Within DFT-PBEsol, Sc4Ba3O9 (R-3m, no. 166) is found to have a formation energy of -3.3 eV per atom.
The neutral V_{Co} defect in PtCo2Fe9 (P4/mmm, no. 123) (24-atom cell) was studied in hybrid DFT (HSE06), where its density of states within about 0.4 eV of the Fermi level equals 0.337 states/eV per atom, its spin polarisation near the Fermi level equals -40.60 %, its net spin moment of the cell equals 59.39 μB and its largest spin moment on one atom equals 3.245 μB.
The neutral V_{Au} defect (6-fold site) in Ga2AgAu5 (I4/mcm, no. 140) (32-atom cell) was studied in DFT (r2SCAN), where its mean outward shift of the defect site's first shell of neighbours equals -0.119 Å and its largest shift of a host atom equals 0.135 Å.
The Cd_{Ni} defect in NiBa3O4 (R-3c, no. 167) (1 in 4) was studied in DD-RSH-CAM, where its calculated widest gap near the Fermi level equals 4.133 eV, its calculated gap between filled and empty levels equals 4.133 eV, its net spin moment of the cell equals 6 μB and its largest spin moment on one atom equals 1.774 μB.
A (11-20)-oriented surface of Ti4SbN2S (P-6m2, no. 187) (4.8 Å film) was studied in hybrid DFT (HSE06), where its density of states within about 0.2 eV of the Fermi level equals 0.313 states/eV per atom.
A (100) film of BaGa3Al (about 11 Å thick, with Mg for the outermost Al) was studied in DFT-PBEsol, where its mean distance to the nearest neighbour equals 2.778 Å, its height between the outermost atoms equals 9.802 Å and its distance from a replaced site to the nearest atom of the rest of the film equals 2.728 Å.
Pb6S5Te (C2/m) was studied in DFT-PBEsol, where its formation energy equals -0.5 eV per atom.
The Cd_{Mn} defect (next to 4 Nb and 4 Ti) in Mn4NbTi3 (Pmmm, no. 47) (25% Cd) was studied in DFT-PBEsol, where its lattice constant a equals 3.061 Å, its lattice constant b equals 4.520 Å, its lattice constant c equals 8.254 Å, its mean distance from the doped site to its 8 nearest neighbours equals 2.745 Å and its change in volume per atom equals 9.848 %.
Within DFT (LDA), Cd substituting for Ga in BaCaZn2Ga2 (P-3m1) (1 in 8) (remark: doubtful: it includes the strain energy of another functional's geometry) is found to have a substitution energy of 0.5 eV.
Within AM05, a neutral Cd vacancy in Li2CdGe (Fm-3m) (32-atom cell, from the pure elements) (remark: doubtful: it includes the strain energy of another functional's geometry) is found to have a formation energy of 0.7 eV.
Within GAM, a (001)-oriented surface of NbVO4 (C2/m, no. 12) (12.5 Å film) is found to have a net magnetic moment of 0.3 μB per atom.
A neutral Al-on-Sc antisite in ScAuAl (P-62c) (36-atom cell) was studied in vdW-DF3-opt2, where its density of states within about 0.4 eV of the Fermi level equals 0.452 states/eV per atom.